Simulation summary

1. a-SiO2 with a surface OH coverage of 4.1 per nm², reaction O-H* + RuCp2 → O-Ru(C5H5)* + CpH (RuCp2 = bis(cyclopentadienyl)ruthenium) at a full inhibitor layer of trimethoxy(propyl)silane (bound by Si(nPr)(OMe)3 + H* → SiC5H13O2* + CH4O; 2.8 per nm²), less one molecule per cell,, 1.45 nm² slab cell, gas phase at 10 Pa: transition-state theory on rev-vdW-DF2//r2SCAN+rVV10 (remark: not checked against measurements; one patch of a glass that a learned potential made; the slab has a lower form; with estimated vibrations) log10 of the net rate per site in s⁻¹, ignoring competing reactions (150 °C) -24.1, log10 of the net rate per site in s⁻¹, ignoring competing reactions (250 °C) -19.6, log10 of the net rate per site in s⁻¹, ignoring competing reactions (350 °C) -16.6